{"formula": "La3Pd4Sn7", "sg": "C2/m", "xc": "r²SCAN", "remark": "metallic, and in good metals electrons carry most of the heat", "K/G": 2.80, "longitudinal elastic wave velocity (v_l) [km/s]": 3.83, "transverse wave speed c_T [km/s]": 1.88, "average elastic wave velocity v_m [km/s]": 2.12, "Θ_D [K]": 219, "κ_L,min [W/m-K]": 0.51}
{"formula": "Sc5Bi3", "sg": "Pnma", "xc": "r²SCAN", "remark": "metallic, and in good metals electrons carry most of the heat", "K/G": 1.90, "longitudinal elastic wave velocity (v_l) [km/s]": 4.04, "transverse wave speed c_T [km/s]": 2.24, "average elastic wave velocity v_m [km/s]": 2.50, "Θ_D [K]": 255, "κ_L,min [W/m-K]": 0.56}
{"formula": "La5Si2As", "sg": "I4/mcm", "xc": "r²SCAN", "remark": "metallic, and in good metals electrons carry most of the heat", "K/G": 2.02, "longitudinal elastic wave velocity (v_l) [km/s]": 3.87, "transverse wave speed c_T [km/s]": 2.11, "average elastic wave velocity v_m [km/s]": 2.36, "Θ_D [K]": 230, "κ_L,min [W/m-K]": 0.49}
{"formula": "BiInSe2", "sg": "R3m, no. 160", "xc": "r2SCAN+rVV10", "K/G": 2.13, "longitudinal elastic wave velocity (v_l) [km/s]": 2.65, "transverse wave speed c_T [km/s]": 1.42, "average elastic wave velocity v_m [km/s]": 1.59, "Θ_D [K]": 154, "κ_L,min [W/m-K]": 0.32}